{"formula": "a-Ga-Zn-O (cation ratio Ga:Zn = 2:1)", "case": "O atom (of those within 4 Å) whose 1s level changes most at an O vacancy (charge +2)", "xc": "HSE06 on r²SCAN geometries", "remark": "such values missed their lab check; a learned potential made the glass; some sites include a lasting rearrangement of the glass", "absolute value of C_Q(¹⁷O), averaged over 6 sites [MHz]": 4.87, "minimum absolute nuclear quadrupole coupling constant C_Q of oxygen-17 among 6 sites [MHz]": 3.32, "upper end of the range of ¹⁷O C_Q magnitudes across 6 sites [MHz]": 6.13, "variability (1 SD) in the magnitude of the ¹⁷O QCC (C_Q) across 6 sites [MHz]": 1.15}
{"formula": "OH-terminated amorphous HfO2 (6.7 OH nm⁻²)", "case": "reaction OH* + EtSH → SEt* + H2O (EtSH = ethanethiol), supercell area 1.19 nm², p_gas = 10 Pa", "xc": "transition-state theory on optB88-vdW//r²SCAN+rVV10", "remark": "not checked against measurements; one patch of a glass that a learned potential made", "Arrhenius-form activation energy for release of the gaseous product from the surface at 250 °C [eV]": 0.80, "log10(k_des/s⁻¹) of the gaseous product at 250 °C": 8.6}